Simulation summary

DFT-r2SCAN run on Mo1 O6 Ru1 Sc1 in Pmmn (remark: the magnetic order is undecided) finished: net magnetic moment = 0.11 μB per atom
DFT-r2SCAN run on C8 Ta1 Ti7 in Fm3̄m finished: net magnetic moment = 0.00 μB per atom
DFT-r2SCAN run on Hf1 Na3 O5 Tb1 in P4/nmm (remark: 4f moments left out) finished: net magnetic moment = 0.00 μB per atom
DFT-r2SCAN run on Mn2TiO6 in Pmn21 finished: net magnetic moment = 0.00 μB per atom
DFT-r2SCAN run on Sr2ZrSe4 in P21/c finished: net magnetic moment = 0.00 μB per atom
DFT-r2SCAN run on Al2HfN3 in P3m1 (remark: the magnetic order is undecided) finished: net magnetic moment = 0.01 μB per atom
r²SCAN+U run on Co2 Cu1 O3 in P6₃mc finished: net magnetic moment = 0.00 μB per atom
r²SCAN+rVV10 run on Hf2 O6 Te1 in C2/c finished: net magnetic moment = 0.00 μB per atom
DFT-HSE06 run on Al1 Cu1 La2 O6 in R32 finished: net magnetic moment = 0.00 μB per atom
DFT-r2SCAN run on La2HfO4 in R-3m finished: net magnetic moment = 0.00 μB per atom
DFT-HSE06 run on F23 H6 Li6 O3 V3 Zn1 in P3 finished: net magnetic moment = 0.00 μB per atom
DFT-r2SCAN run on B1 Sr2 in I4/mmm (remark: the magnetic order is undecided) finished: net magnetic moment = 0.09 μB per atom
r²SCAN+rVV10 run on P2 Ru1 Zr1 in Pbcn finished: net magnetic moment = 0.00 μB per atom
DFT-r2SCAN run on Cu1 Sn1 V2 in I4/mcm finished: net magnetic moment = 0.00 μB per atom
DFT-r2SCAN run on Al2 Ca4 Cu3 Nd4 O16 in I4/mmm (remark: 4f moments left out) finished: net magnetic moment = 0.00 μB per atom
DFT-r2SCAN run on MnCo3Ni4B4 in P-3m1 (remark: the magnetic order is undecided) finished: net magnetic moment = 0.27 μB per atom
r²SCAN+rVV10 run on CsFeSe2 in C2/c finished: net magnetic moment = 0.00 μB per atom
r²SCAN+rVV10 run on Nb1 P2 Se7 in Cccm finished: net magnetic moment = 0.00 μB per atom
r²SCAN+rVV10 run on Pt2 Sb3 V1 in P6₃/mmc finished: net magnetic moment = 0.00 μB per atom
DFT-HSE06 run on Mn2 O6 Si1 in Pnnm finished: net magnetic moment = 0.00 μB per atom
DFT-r2SCAN run on Fe1 Pd6 Tm1 in P4/mmm (remark: 4f moments left out; the magnetic order is undecided) finished: net magnetic moment = 0.54 μB per atom
r²SCAN+U+rVV10 run on C1 O5 Sb1 Ti1 in Cm finished: net magnetic moment = 0.00 μB per atom
DFT-r2SCAN run on SrN2 in C2/c finished: net magnetic moment = 0.00 μB per atom
DFT-r2SCAN run on FeCo8Ir3B4 in Pm finished: net magnetic moment = 1.00 μB per atom